{"compound": "NbSi5C6", "space_group": "P3m1", "method": "PET-OMat-S (machine-learned potential)", "min. optical phonon freq. at Γ (imag. as negative) [1/cm]": 57.47}